Simulation summary

With Boltzmann equation in PBEsol, we obtain for MgCo2O4 (Fd-3m) (temperature: 300) a mean κL at 300 K (BTE, PBEsol) of 50.95 W/(m·K), a lowest directional κL at 300 K from the PBEsol phonon Boltzmann transport equation of 50.95 W/(m·K), a lattice thermal conductivity anisotropy κ_max/κ_min at 300 K (PBEsol, BTE) of 1.00, an average phonon linewidth-to-frequency ratio at 300 K from the Boltzmann transport equation with PBEsol of 0.48 % and an interband tunnelling share of κ_lat at 300 K (Boltzmann equation, PBEsol functional) of 2.07 %.
Calculations on the (221) FeSe₂ surface (Pa3̄) (ISPIN = 1) with r2SCAN yield a surface energy per unit area of 1.2 J/m².
With r2SCAN, we obtain for Co₂CuTe₄ (Fd3̄m) a mean atomic volume of 22 Å³ per atom.
With HSEsol, we obtain for AcAs (Fm-3m) a total (electronic + ionic) dielectric constant of 42.